First-principles data

[r2SCAN+SOC] CuAuLi8 (I41/a), +1% biaxial strain in the (001) plane, other dimensions held: calculated energy band gap = 0.0 eV
[SCC-DFTB+LJ (tight binding)] C26H34N4 (P-1), at 2 GPa: calculated energy band gap = 1.9 eV
[HSE06] antiperovskite Ba3SnO (Pm-3m): calculated energy band gap = 0.0 eV
[revTPSS] O8 Rb2 Se2 Sn1 (R-3m): calculated energy band gap = 2.9 eV
[HSE06] As2 Ba1 Mn1 O2 Sr1 Zn2 (I4mm), (001)-plane biaxial strain: +0.5%: calculated energy band gap = 0.0 eV
[OFR2] Co1 Si2 (Pnnm): calculated energy band gap = 0.0 eV
[HSE06] Ca4MgCdP2As2 (Cm): calculated energy band gap = 2.0 eV
[PBEsol] K1 La1 O6 Zr2 (P4/mmm): calculated energy band gap = 3.0 eV
[WC] As2 Ba1 Cr1 Cu1 (I-4m2), ++− spin pattern: calculated energy band gap = 0.0 eV
[r2SCAN] Al1 Cr4 W1 (F-43m): calculated energy band gap = 0.0 eV
[HISS] Ir1 Mn1 (P4/mmm), +1.5% (001) biaxial strain, out-of-plane dimension fixed: calculated energy band gap = 0.0 eV
[HSE06] ordered Hf0.75Zr0.25O2 (Cmmm): calculated energy band gap = 5.1 eV
[r2SCAN] As1 Ga3 P1 Sb1 (P3m1), ordering with P3m1 symmetry, 8% of pairs unlike: calculated energy band gap = 0.0 eV
[evGW0@r2SCAN] O4 Ru1 (C2/c): calculated energy band gap = 5.2 eV
[HSE06] Ba1 O5 Sr1 Y2 (P-1), (001)-plane biaxial strain: -1.5%: calculated energy band gap = 4.5 eV
[r2SCANh] tetragonal SrHfO3 (I4/mcm): calculated energy band gap = 5.5 eV [lab value: SrHfO3 (cubic perovskite, Pm-3m): band gap = 6.1 eV]